r²SCAN predicts that tetragonal Y2NiCu4Ga3 in P-4m2 has a resistivity–mean free path product along the worst axis of 20.0 ×10⁻¹⁶ Ω m².